DFT results

Compound; Space group; Case; Functional; Remark; Result
ordered Mg0.4Cd0.4Zn0.2Te; Cm, no. 8; substitutional Sb impurity at the Te site (Sb(Te)) (site 1 of 5), 1 in 15; LDA; doubtful: the moment doesn't fit the electron count, so bands are partly filled on this k-mesh; "total magnetization of the cell 0.556 Bohr magnetons; maximum spin magnetic moment on a single atom 0.099 Bohr magnetons"
Mn3Ge; P63/mmc, no. 194; (10-11) surface, 9.0 Å film; r²SCAN; doubtful; E_surf 1.4 J/m^2